Calculations on m-HfO$_2$ (space group P21/c) with substitutional La at 3.12% and Al at 3.12% of cation sites plus charge-compensating vacancies at 1.56% of O sites (fully relaxed Hf$_{30}$LaAlO$_{63}$ supercell, one special quasi-random structure) with r2SCAN (remark: not checked against measurements) yield a relative energy (polar Pca2_1 phase = 0) of -43.3 meV per formula unit.
With r2SCAN, we obtain for m-HfO$_2$ (space group P21/c) with substitutional Al at 3.12% and Gd at 3.12% of cation sites plus charge-compensating vacancies at 1.56% of O sites (fully relaxed Hf$_{30}$AlGdO$_{63}$ supercell, one special quasi-random structure) (remark: not checked against measurements) a relative energy (polar Pca2_1 phase = 0) of -56.1 meV per formula unit.
With HSE06 on r2SCAN+rVV10 geometries, we obtain for antipolar o-ZrO$_2$ (Pbca) with Te substituted at 12.5% of the cation sites (fully relaxed Zr$_{28}$Te$_4$O$_{64}$ supercell, one special quasi-random structure) (remark: not checked against measurements) a relative energy (polar Pca2_1 phase = 0) of 15.7 meV per formula unit.
Calculations on Y+Nb co-substituted ZrO$_2$ with the tetragonal P42/nmc structure (cation-site fractions: 12.5% Y, 12.5% Nb) (fully relaxed Zr$_{24}$Y$_4$Nb$_4$O$_{64}$ supercell, one special quasi-random structure) with LDA (remark: the same calculation in r2SCAN+rVV10 missed its lab check) yield a relative energy (polar Pca2_1 phase = 0) of -27.8 meV per formula unit.
With PBEsol, we obtain for monoclinic (P21/c) Hf0.5Zr0.5O2 with Al on 3.12% of the cation sites and Ta on 3.12% of the cation sites (stress-free, one quasi-random Hf15Zr15AlTaO64 cell) (remark: not checked against measurements) a relative energy (polar Pca2_1 phase = 0) of -57.9 meV per formula unit.
With r2SCAN+rVV10, we obtain for B-doped Pbcn HfO$_2$ (6.25 cat.% B) with compensating O vacancies on 1.56% of O sites (fully relaxed Hf$_{30}$B$_2$O$_{63}$ supercell, one special quasi-random structure) (remark: not checked against measurements) a relative energy (polar Pca2_1 phase = 0) of 104.9 meV per formula unit.
Calculations on Sn-substituted Pbcn HfO$_2$ (6.25% of cation sites) containing uncompensated O-site vacancies on 1.56% of O sites (fully relaxed Hf$_{30}$Sn$_2$O$_{63}$ supercell, one special quasi-random structure) with r2SCAN+rVV10 (remark: not checked against measurements) yield a relative energy (polar Pca2_1 phase = 0) of 53.9 meV per formula unit.
With PBEsol, we obtain for m-HfO$_2$ (space group P21/c) with substitutional Gd at 6.25% and Sc at 6.25% of cation sites plus charge-compensating vacancies at 3.12% of O sites (fully relaxed Hf$_{28}$Gd$_2$Sc$_2$O$_{62}$ supercell, one special quasi-random structure) (remark: not checked against measurements) a relative energy (polar Pca2_1 phase = 0) of -45.9 meV per formula unit.
Calculations on Sm-doped monoclinic ZrO$_2$ (P21/c) with Sm on 12.5% of cation sites and charge-compensating vacancies on 3.12% of O sites (fully relaxed Zr$_{28}$Sm$_4$O$_{62}$ supercell, one special quasi-random structure) with PBEsol (remark: not checked against measurements; a more distorted form of the stress-free polar phase is lower) yield a relative energy (polar Pca2_1 phase = 0) of -35.0 meV per formula unit.
With r2SCAN, we obtain for monoclinic (P21/c) Hf0.5Zr0.5O2 with Y on 12.5% of the cation sites and Ta on 12.5% of the cation sites (stress-free, one quasi-random Hf12Zr12Y4Ta4O64 cell) (remark: not checked against measurements) a relative energy (polar Pca2_1 phase = 0) of -37.5 meV per formula unit.
Calculations on co-substituted antipolar Pbca-Hf$_{0.5}$Zr$_{0.5}$O$_2$ with Ta at a cation fraction of 6.25% and N at an anion fraction of 3.12% (fully relaxed Hf$_{15}$Zr$_{15}$Ta$_2$O$_{62}$N$_2$ supercell, one special quasi-random structure) with r2SCAN+rVV10 (remark: not checked against measurements) yield a relative energy (polar Pca2_1 phase = 0) of -14.7 meV per formula unit.
Calculations on HfO$_2$ in the centrosymmetric orthorhombic Pbcn structure with yttrium substituting for 12.5% of the cations and fluorine for 6.25% of the anions (fully relaxed Hf$_{28}$Y$_4$O$_{60}$F$_4$ supercell, one special quasi-random structure) with HSE06 on r2SCAN+rVV10 geometries (remark: not checked against measurements) yield a relative energy (polar Pca2_1 phase = 0) of 15.2 meV per formula unit.
Calculations on P42/nmc-phase Hf$_{0.5}$Zr$_{0.5}$O$_2$ with 6.25% Sn cation substitution and uncompensated vacancies on 1.56% of the O sites (fully relaxed Hf$_{15}$Zr$_{15}$Sn$_2$O$_{63}$ supercell, one special quasi-random structure) with r2SCAN+rVV10 (remark: this method missed its lab check) yield a relative energy (polar Pca2_1 phase = 0) of 38.0 meV per formula unit.
Calculations on monoclinic (P21/c) HfO2 with Al on 12.5% of the cation sites and Nb on 12.5% of the cation sites (stress-free, one quasi-random Hf24Al4Nb4O64 cell) with r2SCAN+rVV10 (remark: not checked against measurements) yield a relative energy (polar Pca2_1 phase = 0) of -52.7 meV per formula unit.
With r2SCAN+rVV10, we obtain for antipolar orthorhombic (Pbca) HfO2 with C on 3.12% of the cation sites (stress-free, one quasi-random Hf31CO64 cell) (remark: not checked against measurements) a relative energy (polar Pca2_1 phase = 0) of -15.2 meV per formula unit.
With r2SCAN, we obtain for antipolar orthorhombic (Pbca) ZrO2 with Nb on 12.5% of the cation sites and N on 6.25% of the anion sites (stress-free, one quasi-random Zr28Nb4O60N4 cell) (remark: not checked against measurements) a relative energy (polar Pca2_1 phase = 0) of 0.0 meV per formula unit.
With r2SCAN, we obtain for antipolar orthorhombic Pbca Hf$_{0.5}$Zr$_{0.5}$O$_2$ with cation fractions of 3.12% lanthanum and 3.12% tantalum (fully relaxed Hf$_{15}$Zr$_{15}$LaTaO$_{64}$ supercell, one special quasi-random structure) (remark: not checked against measurements) a relative energy (polar Pca2_1 phase = 0) of -13.0 meV per formula unit.
With r2SCAN+rVV10, we obtain for t-HfO$_2$:Al (P42/nmc) with 12.5% Al on the cation sublattice and 3.12% charge-compensating V_O on the O sublattice (fully relaxed Hf$_{28}$Al$_4$O$_{62}$ supercell, one special quasi-random structure) (remark: this method missed its lab check; a more distorted form of the stress-free polar phase is lower; the tetragonal cell is distorted, and is tetragonal only on average) a relative energy (polar Pca2_1 phase = 0) of -47.4 meV per formula unit.
With r2SCAN, we obtain for t-phase (P42/nmc) HfO$_2$ with La and Sc dopants on 3.12% and 3.12% of the cation sites and compensating vacancies on 1.56% of the O sublattice (fully relaxed Hf$_{30}$LaScO$_{63}$ supercell, one special quasi-random structure) (remark: the same calculation in r2SCAN+rVV10 missed its lab check; the tetragonal cell is distorted, and is tetragonal only on average) a relative energy (polar Pca2_1 phase = 0) of 33.4 meV per formula unit.
Calculations on m-ZrO$_2$ (space group P21/c) with substitutional Gd at 6.25% and Sc at 6.25% of cation sites plus charge-compensating vacancies at 3.12% of O sites (fully relaxed Zr$_{28}$Gd$_2$Sc$_2$O$_{62}$ supercell, one special quasi-random structure) with r2SCAN+rVV10 (remark: not checked against measurements; a more distorted form of the stress-free polar phase is lower) yield a relative energy (polar Pca2_1 phase = 0) of -23.0 meV per formula unit.
Calculations on In/Ta co-doped orthorhombic Pbcn ZrO$_2$ with 6.25% In and 6.25% Ta on the cation sites (fully relaxed Zr$_{28}$In$_2$Ta$_2$O$_{64}$ supercell, one special quasi-random structure) with r2SCAN+rVV10 (remark: not checked against measurements) yield a relative energy (polar Pca2_1 phase = 0) of 83.9 meV per formula unit.
With LDA, we obtain for monoclinic (P21/c) Hf0.5Zr0.5O2 with Al on 18.8% of the cation sites and compensating vacancies on 4.69% of the O sites (stress-free, one quasi-random Hf13Zr13Al6O61 cell) (remark: not checked against measurements) a relative energy (polar Pca2_1 phase = 0) of -67.0 meV per formula unit.
With LDA, we obtain for Sn-doped monoclinic ZrO$_2$ (P21/c) with 6.25% of cation sites doped and uncompensated O vacancies on 1.56% of O sites (fully relaxed Zr$_{30}$Sn$_2$O$_{63}$ supercell, one special quasi-random structure) (remark: not checked against measurements) a relative energy (polar Pca2_1 phase = 0) of -27.6 meV per formula unit.
Calculations on tetragonal (P42/nmc) ZrO2 with Ge on 9.38% of the cation sites (stress-free, one quasi-random Zr29Ge3O64 cell) with r2SCAN (remark: the same calculation in r2SCAN+rVV10 missed its lab check; the polar phase is strongly distorted) yield a relative energy (polar Pca2_1 phase = 0) of -31.6 meV per formula unit.
Calculations on tetragonal Hf$_{0.25}$Zr$_{0.75}$O$_2$ in P42/nmc with non-compensating O vacancies at 4.69% of the O sites (fully relaxed Zr$_{24}$Hf$_8$O$_{61}$ supercell, one special quasi-random structure) with HSE06 on r2SCAN+rVV10 geometries (remark: the same calculation in r2SCAN+rVV10 missed its lab check) yield a relative energy (polar Pca2_1 phase = 0) of 30.1 meV per formula unit.
Calculations on antipolar o-ZrO$_2$ (Pbca) with Sn substituted at 6.25% of the cation sites (fully relaxed Zr$_{30}$Sn$_2$O$_{64}$ supercell, one special quasi-random structure) with r2SCAN (remark: not checked against measurements) yield a relative energy (polar Pca2_1 phase = 0) of -7.5 meV per formula unit.
Calculations on La+Ta co-substituted ZrO$_2$ with the tetragonal P42/nmc structure (cation-site fractions: 3.12% La, 3.12% Ta) (fully relaxed Zr$_{30}$LaTaO$_{64}$ supercell, one special quasi-random structure) with HSE06 on r2SCAN+rVV10 geometries (remark: the same calculation in r2SCAN+rVV10 missed its lab check) yield a relative energy (polar Pca2_1 phase = 0) of 28.0 meV per formula unit.
Calculations on Sc-doped monoclinic ZrO$_2$ (P21/c) with Sc on 6.25% of cation sites and charge-compensating vacancies on 1.56% of O sites (fully relaxed Zr$_{30}$Sc$_2$O$_{63}$ supercell, one special quasi-random structure) with r2SCAN (remark: not checked against measurements) yield a relative energy (polar Pca2_1 phase = 0) of -50.8 meV per formula unit.
With r2SCAN, we obtain for t-Hf$_{0.5}$Zr$_{0.5}$O$_2$:Ba (P42/nmc) with 6.25% Ba on the cation sublattice and 3.12% charge-compensating V_O on the O sublattice (fully relaxed Hf$_{15}$Zr$_{15}$Ba$_2$O$_{62}$ supercell, one special quasi-random structure) (remark: the same calculation in r2SCAN+rVV10 missed its lab check; the tetragonal cell is distorted, and is tetragonal only on average) a relative energy (polar Pca2_1 phase = 0) of -3.1 meV per formula unit.
With PBEsol, we obtain for tetragonal (P42/nmc) HfO2 with In on 3.12% of the cation sites and Ta on 3.12% of the cation sites (stress-free, one quasi-random Hf30InTaO64 cell) (remark: the same calculation in r2SCAN+rVV10 missed its lab check; the tetragonal cell has distorted in this method) a relative energy (polar Pca2_1 phase = 0) of 69.2 meV per formula unit.
With HSE06 on r2SCAN+rVV10 geometries, we obtain for tetragonal (P42/nmc) ZrO2 with B on 12.5% of the cation sites and compensating vacancies on 3.12% of the O sites (stress-free, one quasi-random Zr28B4O62 cell) (remark: the same calculation in r2SCAN+rVV10 missed its lab check; the polar phase is strongly distorted; the tetragonal cell is distorted, and is tetragonal only on average) a relative energy (polar Pca2_1 phase = 0) of 61.9 meV per formula unit.
With r2SCAN, we obtain for monoclinic HfO$_2$ (P21/c) alloyed with Gd and Ta at 6.25% and 6.25% of the metal sites, respectively (fully relaxed Hf$_{28}$Gd$_2$Ta$_2$O$_{64}$ supercell, one special quasi-random structure) (remark: not checked against measurements) a relative energy (polar Pca2_1 phase = 0) of -51.0 meV per formula unit.